Simulation summary

Crystal; Space group; System; Theory; Hole eff. mass (directional harmonic avg.) [mₑ]; Strain energy [meV atom⁻¹]; Uniaxial stress (+ tensile, − compressive) [GPa]
ordered Cd0.8Hg0.2Te; Imm2; uniaxial strain ∥ [100]: +1.5%, transverse dimensions constant; DFT (LDA); 0.080; 1.650; 1.045